First-principles data

trigonal AgAu2 (P-3m1), neutral Au-site vacancy (V_Au), 27-atom host supercell / PBEsol (remark: doubtful) / density of electronic states g(E) within roughly 0.4 eV on either side of the Fermi level 0.334 states/eV per atom